unsupported 5-cation-layer HfO2 (-111) slab cleaved from the monoclinic P21/c phase, surface loading of 3 H2O for every 44 Å² of each face; PBEsol on r²SCAN+rVV10 geometries (remark: not checked against measurements; sensitive to the arrangement of H); vacuum-level difference ΔE_vac between the two sides (absolute value): 0.00 eV
a free-standing (100) film of 6 cation layers cut from polar orthorhombic (Pca21) ZrO2, polar axis c, with 2 × (O replaced by NH) on each face per 26 Å² cell; PBEsol on r²SCAN+rVV10 geometries (remark: not checked against measurements; sensitive to the arrangement of H); vacuum-level difference ΔE_vac between the two sides (absolute value): 0.00 eV
substrate-free Hf0.5Zr0.5O2 film with a thickness of 6 cation layers, cut parallel to the (010) plane of the polar Pca21 crystal, polarization along the c axis, alternating Hf/Zr layers, coverage of 2 NH3 per 27 Å² on each surface; r²SCAN+rVV10 (remark: not checked against measurements; sensitive to the arrangement of H); vacuum-level difference ΔE_vac between the two sides (absolute value): 0.00 eV; change in ionization potential relative to the bare film (from the bulk VBM, averaged over both surfaces): -3.20 eV